{"formula": "ordered MgSn0.25Ge0.25Si0.5O3", "sg": "P1", "xc": "DFT-LDA", "remark": "doubtful: it includes the strain energy of another functional's geometry", "enthalpy of mixing ΔH_mix from the Cc end members Mg2GeSiO6 and Mg2SnSiO6 [meV atom⁻¹]": 24.49}